DFT results

[ωB97X-D3(BJ)] intermediate complex in the gas-phase protolytic reaction between Nb(OH)3Cl2 and H2O forming Nb(OH)4Cl and HCl, S = 0, reacting bonds present: only the original H-O and the newly formed Nb-O: Nb-Cl internuclear distance for the bond broken in going from reactants to products = 3.54 Å, Mayer bond order (MBO) of the Nb–Cl bond cleaved during the reaction = 0.17, H-O internuclear distance for the bond broken in going from reactants to products = 1.02 Å, Mayer bond order (MBO) of the H–O bond cleaved during the reaction = 0.79, Nb–O distance (bond formed in the reaction) = 2.21 Å, Mayer bond order of the new Nb–O bond made by the reaction = 0.45